{"compound": "CaRhZn", "space_group": "Imma", "method": "PET-OMAD-S (machine-learned potential)", "volume per atom [Å³ per atom]": 17.5}
{"compound": "LiKPdH2", "space_group": "I4mm", "method": "PET-OMAD-S (machine-learned potential)", "modulus of rigidity (Hill average) [GPa]": 7.46, "modulus of elasticity (Hill average) [GPa]": 20.31, "elastic tensor component C11 [GPa]": 35.74, "elastic tensor component C12 [GPa]": 20.38, "elastic tensor component C13 [GPa]": 9.81, "elastic tensor component C33 [GPa]": 74.29}
{"compound": "Au2Ag8InSb", "space_group": "C2/m", "method": "DFT-PBEsol", "remark": "without LO-TO splitting", "highest-frequency Γ mode without LO–TO splitting [1/cm]": 163}
{"compound": "Li2HgBr4", "space_group": "I-42m", "system": "at 1 GPa", "method": "M06", "computed band gap [eV]": 4.22}
{"compound": "Eu2Cu2SiGe", "space_group": "P-6m2", "method": "DFT-PBEsol", "magnetic moment per atom [μB/atom]": 2.19}
{"compound": "CoAuAgIn2", "space_group": "P3m1", "method": "DFT (r2SCAN)", "volumetric mass density [g/cm³]": 10.20, "mean nearest-neighbour distance [Å]": 2.707, "lattice parameter a [Å]": 4.453, "lattice parameter c [Å]": 5.625, "⟨dNN⟩ (Co site, 11-fold coordination) [Å]": 2.816}
{"compound": "TiWNi2Zn2", "space_group": "P-3m1", "method": "hybrid DFT (HSE06)", "density of states N(E) averaged over approximately EF ± 0.2 eV [states/eV per atom]": 0.211, "modulus of rigidity (Hill average) [GPa]": 84.98, "modulus of elasticity (Hill average) [GPa]": 220.4, "elastic tensor component C11 [GPa]": 323.7, "elastic tensor component C12 [GPa]": 120.7, "elastic tensor component C13 [GPa]": 85.94}
{"compound": "Sc2ZnIn", "space_group": "P4/mmm", "method": "DFT-PBEsol", "density of states N(E) averaged over approximately EF ± 0.2 eV [states/eV per atom]": 0.751, "average band velocity magnitude at EF [10⁵ m/s]": 2.767, "modulus of rigidity (Hill average) [GPa]": 42.02, "modulus of elasticity (Hill average) [GPa]": 107.1, "elastic tensor component C11 [GPa]": 105.2, "elastic tensor component C12 [GPa]": 64.09}
{"compound": "BePb2SSe2", "space_group": "P-3m1", "method": "LAK", "computed band gap [eV]": 0.29}
{"compound": "ordered ZnGe0.5Si0.5N2", "space_group": "I-4", "system": "biaxially strained by -1% in the (001) plane", "method": "DFT (r2SCAN)", "out-of-plane strain ε⊥ for the (001) orientation [%]": 1.132}
{"compound": "1T-hafnium(IV) selenide", "space_group": "P-3m1", "method": "r2SCAN+D3(BJ)", "lowest zone-center optical phonon frequency (negative if imaginary) [1/cm]": 105.8}
{"compound": "K2CaZrS4", "space_group": "P2/m", "method": "optB86b-vdW", "volume per atom [Å³ per atom]": 24.3}
{"compound": "AgCuBi", "space_group": "I4mm", "method": "hybrid DFT (HSE06)", "remark": "doubtful: differences from other cells or methods may come from unequal k-meshes, smearings or other settings", "lowest zone-center optical phonon frequency (negative if imaginary) [1/cm]": 51.52}
{"compound": "ZrNbAl6", "space_group": "C2/m", "method": "DFT (r2SCAN)", "formation enthalpy [eV/atom]": -0.49}
{"compound": "Zr8AgAuIn2", "space_group": "C2/m", "system": "+3% biaxial strain in the (001) plane, other dimensions held", "method": "hybrid DFT (HSE06)", "computed band gap [eV]": 0.00}
{"compound": "Sr3PbTe4", "space_group": "P4/mmm", "method": "TM", "formation enthalpy [eV/atom]": -1.45}
{"compound": "Hf2TiZr6Ag3", "space_group": "Cmmm", "method": "DFT (r2SCAN)", "density of states N(E) averaged over approximately EF ± 0.4 eV [states/eV per atom]": 0.829, "highest Gamma-point phonon wavenumber of the calculated cell [1/cm]": 206.0, "energy relative to the composition-weighted average of HfZr2Ag and TiZr2Ag in their P4/mmm forms [meV/atom]": 5.456}
{"compound": "RhNiHg2", "space_group": "P4/mmm", "method": "MACE-MPA-0 (machine-learned potential)", "remark": "doubtful: it relaxed to a cell whose proportions differ from the given one's by over 8%", "modulus of rigidity (Hill average) [GPa]": 29.50, "modulus of elasticity (Hill average) [GPa]": 82.02, "elastic tensor component C11 [GPa]": 189.9, "elastic tensor component C12 [GPa]": 68.63, "elastic tensor component C13 [GPa]": 122.1, "elastic tensor component C33 [GPa]": 124.3}
{"compound": "K3ZnF6", "space_group": "P-1", "system": "biaxially strained by -3% in the (001) plane", "method": "r2SCAN+D3(BJ)", "remark": "doubtful: a missing or small moment may come from starting with too little spin, or none", "density of states N(E) averaged over approximately EF ± 0.2 eV [states/eV per atom]": 0.986}
{"compound": "ordered PbHf0.5Zr0.5O3", "space_group": "P1", "system": "at 6 GPa", "method": "hybrid DFT (HSE06)", "remark": "without LO-TO splitting", "highest-frequency Γ mode without LO–TO splitting [1/cm]": 821}
{"compound": "SrGaB2O6", "space_group": "R-3", "system": "biaxially strained by +0.5% in the (0001) plane", "method": "hybrid DFT (HSE06)", "computed band gap [eV]": 0.00}
{"compound": "ordered Si0.5Ge0.5", "space_group": "Imm2", "system": "under biaxial strain of -2.4% in the (001) plane, other dimensions fixed", "method": "DFT (LDA)", "energy relative to the unstrained structure [meV/atom]": 16.18, "direction-averaged in-plane stress σip (positive for tension) [GPa]": -5.079}
{"compound": "Cs2Cd2OSe2", "space_group": "C2/m", "method": "MACE-MPA-0 (machine-learned potential)", "volume per atom [Å³ per atom]": 30.8}
{"compound": "Y3MoRu4", "space_group": "P4/mmm", "method": "DFT-PBEsol", "density of states N(E) averaged over approximately EF ± 0.2 eV [states/eV per atom]": 0.586, "modulus of rigidity (Hill average) [GPa]": 55.66, "modulus of elasticity (Hill average) [GPa]": 148.4, "elastic tensor component C11 [GPa]": 243.7, "elastic tensor component C12 [GPa]": 110.6, "elastic tensor component C13 [GPa]": 101.6}
{"compound": "LaCoAl5", "space_group": "P4/mmm", "method": "r2SCAN+rVV10", "volume per atom [Å³ per atom]": 18.3}
{"compound": "WCu3", "space_group": "Pm-3m", "method": "AM05", "remark": "without LO-TO splitting", "highest-frequency Γ mode without LO–TO splitting [1/cm]": 191}
{"compound": "orthorhombic silicon(IV) sulfide", "system": "shear strain of +5.4% between the [100] and [010] directions", "method": "rev-vdW-DF2", "energy relative to the unstrained structure [meV/atom]": 2.684, "shear stress component [GPa]": 0.659}
{"compound": "BaLa2ZnTe5", "space_group": "I4/mcm", "method": "B3LYP", "computed direct band gap [eV]": 1.317}
{"compound": "ScCuSi", "space_group": "P63/mmc", "system": "+1.6% biaxial strain in the (0001) plane", "method": "r2SCAN-L", "density of states N(E) averaged over approximately EF ± 0.2 eV [states/eV per atom]": 0.406, "energy relative to the unstrained structure [meV/atom]": 4.557, "direction-averaged in-plane stress σip (positive for tension) [GPa]": 3.689}
{"compound": "K2TeBr4I2", "space_group": "I4/m", "method": "DFT (LDA)", "volume per atom [Å³ per atom]": 32.6}
{"compound": "Ni5GeGa", "space_group": "P4/mmm", "method": "DFT-PBEsol", "B0 [GPa]": 179}
{"compound": "rock-salt MgSe", "space_group": "Fm-3m", "system": "+1.2% uniaxial strain along [001]", "method": "DD-r2SCANH", "computed band gap [eV]": 3.17, "experimental value": "unstrained MgSe (zinc blende, F-43m): band gap = 4.05 eV (300 K)"}